amorphous oxide with a metal composition of In:Ga:Zn = 2:3:1, H atom (neighbours Ga at 1.62 Å (which has 4 O), In at 2.07 Å (6 O); nearest O at 2.35 and 2.58 Å) at an O vacancy with one H 3.4 Å away (charge 0; as H on metal; the missing O was bonded to 2 In and 2 Ga; the metals nearest to the vacant site are In at 2.2 Å, In at 2.3 Å, Zn at 2.4 Å, In at 2.7 Å and Ga at 3.2 Å) by r²SCAN (remark: not checked against measurements; a learned potential made the glass; this form is never the stable one in HSE06) => isotropic hyperfine constant A_iso of ¹H 5.4 MHz, ¹H hyperfine interaction along the principal axis of weakest coupling 4.6 MHz, middle eigenvalue of the ¹H hyperfine matrix (ordered by magnitude) 5.0 MHz, largest-magnitude eigenvalue of the ¹H hyperfine matrix 6.7 MHz
non-crystalline In-Ga oxide of metal composition In:Ga = 3:1, O atom (bonded to 3 In; 2.44 Å from the defect) at an O vacancy holding two H (charge 0; as two H on metals; the missing O was bonded to 3 In and 1 Ga; nearest metals Ga at 2.1 Å, In at 2.2 Å, In at 2.2 Å, In at 2.3 Å and In at 3.6 Å) by r²SCAN (remark: not checked against measurements; a learned potential made the glass; with the core hole its sign may differ) => initial-state contribution to the O 1s binding energy shift from the average over O atoms in the defect-free film -0.35 eV, defect-induced initial-state shift in the O 1s binding energy of the same atom 0.04 eV
the aqueous reaction Si(OH)2(CH3)(OSiH3) + H3PO4 → CH4 + Si(OH)2(OSiH3)(OP(O)(OH)2), undissociated molecules at 1 mol/L in pure water, no explicit solvent by ωB97M-V/C-PCM//B3LYP-D4 (remark: checked against only a few measurements) => Gibbs free energy of reaction at 25 °C -96.7 kJ mol⁻¹
the gas-phase ligand exchange GeH2(CH2CH3)2 + Zn(C2H5)2 → GeH(CH2CH3)3 + ZnH(C2H5) by PBE0-D3(BJ)//ωB97X-D3(BJ) (remark: not checked against measurements) => ΔH‡(298 K) relative to separated reactants on the singlet surface 119.2 kJ mol⁻¹
HCOO adsorbed on Mo(110) with a precoverage of 7.1 CO nm⁻², slab cell with a surface area of 1.12 nm² by rev-vdW-DF2 => Bader charge on the adsorbate (net) -0.60 e, work function change upon adsorption, ΔΦ -0.58 eV, harmonic ν_max of the adsorbate 3014 cm^-1
hydroxylated monoclinic ZrO2(-111), with 4.5 bridging OH per nm², C atom (bonded to 2 H, C and Al, and to Zr of the surface) of intact adsorbed AlEt3, coverage 0.75 per nm² by r²SCAN ΔSCF on r²SCAN+rVV10 geometries (remark: not checked against measurements; a bond of the surface opens) => C 1s CLS (ref. C bonded to 2 H, C and Al in AlEt3 gas) -1.22 eV, initial-state part of the C 1s binding-energy shift relative to C bonded to 2 H, C and Al in gaseous AlEt3 0.19 eV, carbon 1s core-level shift, final-state component, relative to C bonded to 2 H, C and Al in gaseous triethylaluminum (TEAl) -1.41 eV
a single Co adatom at an A step (with a square microfacet) of Pd(111) by transition-state theory on RPBE with PBEsol's prefactor (remark: the same calculation in r2SCAN+rVV10 missed its lab check on barriers; the adatom is metastable, as it's lower once it enters or rearranges the surface; the slab's magnetism may be an artefact; only a scale, as the barrier is under 3 kT) => rate constant k(250 °C) per path for terrace hops 2.4e+11 s⁻¹, rate constant k(400 °C) per path for terrace hops 4.2e+11 s⁻¹
CH₃OH + Br → CH₃O + HBr reaction with all species adsorbed on W(110) by RPBE//rev-vdW-DF2 (remark: not checked against measurements) => reaction energy for separately adsorbed reactants and products 1.12 eV
HfSSe-on-GaSe heterobilayer in the AbbA BcA stacking, HfSSe planes S-Hf-Se bottom to top, stacking listed bottom to top, anions in uppercase, layers strained to a common in-plane lattice constant by LDA (remark: not checked against measurements) => vdW gap d_vdW (atomic plane to atomic plane) 2.972 Å, change in electrostatic potential from the bottom vacuum to the top vacuum -98.8 mV, interlayer shear mode of rigid layers 14.2 cm^-1, ω_LBM (rigid layers) 29.1 cm^-1
single Re atom adsorbed on Rh(100) by transition-state theory on RPBE with r²SCAN+rVV10's prefactor (remark: the same calculation in r2SCAN+rVV10 missed its lab check on barriers; the adatom is metastable, as it's lower once it enters or rearranges the surface; the prefactor is assumed, and may be tenfold off) => kex per path, adatom ↔ surface atom (T = 25 °C) 36000 s⁻¹, kex per path, adatom ↔ surface atom (T = 100 °C) 1.4e+06 s⁻¹, kex per path, adatom ↔ surface atom (T = 250 °C) 9.1e+07 s⁻¹, kex per path, adatom ↔ surface atom (T = 400 °C) 9.3e+08 s⁻¹
CH₂C(O)CCHCHC + O → CHC(O)CCHCHC + OH reaction with all species adsorbed on Pt(111) by optB88-vdW//rev-vdW-DF2 (remark: not checked against measurements) => reaction energy for separately adsorbed reactants and products -0.08 eV
bare Co(0001), Al atom (bonded to C and Cl, and to 3 Co of the surface) of intact adsorbed AlMe2Cl, coverage 1.19 per nm² by PBEsol ΔSCF on r²SCAN+rVV10 geometries (remark: its lab check passed, but had no case like this; partly dissociated, with a bond stretched by over 18%; its calibration, in a metal, may not carry over; at best metastable, as a reacted form is lower) => Al 2p3/2 core-level binding energy relative to EF (calibrated against one experimental peak) 73.08 eV
sodium- and boron-codoped wurtzite ZnO, with 16.7% and 16.7% of cation sites occupied, respectively, zero stress, single Zn₃₂Na₈B₈O₄₈ SQS, monodomain state by r²SCAN+rVV10 (remark: this method missed its lab check) => piezoelectric modulus d33 15.6 pm/V, piezoelectric modulus d31 -5.8 pm/V, piezoelectric modulus d15 -11.3 pm/V, substrate-clamped piezoelectric response d33,f along c 9.91 pm/V
α-cristobalite SiO₂(101) slab bearing 4.9 single silanols (≡Si-OH) per square nanometer of surface, band of the antisymmetric Mo-Cl stretch of Cl bonded to Mo (the higher in wavenumber of 2 such; one mode per cell) at the reacting site before the step O-MoCl4* + AlMe3 → O-MoMeCl3* + AlMe2Cl (earlier: MoCl5 binds at O-H and loses Cl as HCl), 1.6 nm² per periodic cell by rev-vdW-DF2 (remark: not checked against measurements) => out-of-plane IR intensity per cell 0.3 km/mol
hydrogen-passivated Ge(100)-2×1 surface with a single H on every dimer atom, C atom (in C2H6Ga; bonded to 3 H and Ga; one of 2 alike) of reacted GaMe3 (split into C2H6Ga (on Ge) and CH3 (on Ge)), adsorbed at an areal density of 0.78/nm² by PBEsol ΔSCF on r²SCAN+rVV10 geometries (remark: not checked against measurements; other products may be lower) => C 1s CLS (ref.: C bonded to 3 H and Ga in GaMe3 gas) -1.03 eV
N2 adsorbed on bare MgO(100), coverage 0.71 per nm², intact by r²SCAN+rVV10 => Bader charge on the adsorbate (net, positive for electron loss) -0.04 e, adsorption-induced change in vacuum level, ΔE_vac -0.06 eV
Pca2₁ Hf₀.₅Zr₀.₅O₂ with 12.5% La on cation sites, compensated by vacancies on 3.12% of O sites, (001)-oriented film at 0% epitaxial strain, biaxial, one Hf₁₄Zr₁₄La₄O₆₂ special quasirandom structure, uniform switching through the Pbcm phase, oxygen ions passing through the cation planes by r²SCAN (remark: the same calculation in r2SCAN+rVV10 missed its lab check; includes an atom's hop to another site; real films switch at far lower fields) => forward intrinsic coercive field (maximum-slope estimate from the switching path) 18.4 MV/cm, Ec,int from the path's maximum slope, backward direction 32.1 MV/cm
(0001)-oriented β-Si₃N₄ with 6.0 NH₂ and 6.0 NH surface species per nm², band of the antisymmetric Hf-N stretch of NH2 bonded to Hf (mixed with the rock of NH2 bonded to Hf; one mode per cell) at the reacting site after the step N-Hf(NH2)(NEtMe)2* + NH3 → N-Hf(NH2)2(NEtMe)* + HNEtMe (earlier: Hf(NEtMe)4 binds at N-H and loses NEtMe as HNEtMe, then NH3 replaces the grafted group's NEtMe with NH2, releasing HNEtMe), 1.5 nm² per periodic cell by rev-vdW-DF2 (remark: the product may have lower forms) => avg. bond length (stretching bonds) 2.095 Å
Si₂N₂O, PKA on the Si sublattice, sinoite structure, c < b < a, PKA bonded to 3 N and 1 O, 200-atom cell, 0 K, recoil along [-1 -0.34 0.94], 36° from the nearest bond direction, impact parameter 0.9 Å to the N atom 3.8 Å ahead, single trajectory at E_PKA = 32.6 eV by HSE06 on r²SCAN geometries (remark: not checked against measurements; run without spin, though a magnetic state lies lower) => excess energy of the relaxed damaged cell over the undamaged cell 16.76 eV
HfSiO₄ (I4₁/amd), Co-for-Hf substitution, charge +1, spin 3, about C1 symmetry, nucleus: O with 1 Si at 1.72 Å and 1 Hf at 2.41 Å, 2.34 Å from the atom with the most spin by r²SCAN on HSE06 geometries (remark: a lower, rearranged state exists; the ground state is unsure) => ¹⁷O quadrupole coupling constant -9.64 MHz, net unpaired spin inside the atomic Voronoi polyhedron 0.716 electrons
monoclinic HfO2 (P21/c), In on Hf's site next to interstitial H, in its lowest form at each charge by r²SCAN (remark: the pair may not be bound; not checked against measurements) => relaxation volume in charge state -2 with the Fermi level at the valence band maximum 9.6 Å3, defect relaxation volume in charge state -2 at EF = E_CBM 7.9 Å3, sensitivity of the defect formation energy to biaxial tensile strain in the (001) plane, charge state -2, electron chemical potential at the VBM -168 meV/%, dE^f/dε under [100] uniaxial tension, charge state -2, EF = EV -164 meV/%
inward N diffusion at Ru(101̄1), weakest-bound atom of a 10.6 atoms/nm² N adlayer (7 per supercell), from its preferred adsorption site to its preferred subsurface site in the top 2.15 Å, others still adsorbed by r²SCAN+rVV10 on rescaled rev-vdW-DF2 geometries (remark: not checked against measurements; metastable, as a structure with two adatoms bonded lies lower; the highest saddle may be that of a move along the surface) => overall activation energy (no ZPE) 1.50 eV
θ-Al₂O₃, Hf-for-Al substitution, charge 0, spin 1/2, on the Al site with 6 O at a mean 1.93 Å, about Cs symmetry, nucleus: O with 2 Al at 1.76 to 1.81 Å and 1 Hf at 2.04 Å, 2.04 Å from the atom with the most spin, mean of 2 alike by HSE06 => ¹⁷O isotropic hyperfine coupling constant -27.8 MHz, anisotropic ¹⁷O hyperfine coupling constant b (A∥ = a + 2b) -8.19 MHz, ¹⁷O quadrupole coupling constant -1.39 MHz, η 0.39, net unpaired spin inside the atomic Voronoi polyhedron 0.078 electrons, atomic s spin population ρs (PAW sphere) 0.003 electrons
clean AlN(101̄0), C atom (bonded to 3 H and C; one of 4 alike) of intact adsorbed Hf(NEtMe)4, adsorbed at an areal density of 0.59/nm² by r²SCAN ΔSCF on r²SCAN+rVV10 geometries (remark: not checked against measurements; partly dissociated, with a bond stretched by over 18%; at best metastable, as a reacted form is lower) => C 1s core-level shift vs. C bound to 3 H and another C in gas-phase TEMAH -0.22 eV, initial-state contribution to the C 1s core-level shift relative to C bonded to 3 H and C in gaseous Hf(NEtMe)4 0.87 eV, final-state effect on the carbon 1s binding-energy shift relative to carbon bonded to 3 H and C in gas-phase Hf(NEtMe)4 -1.09 eV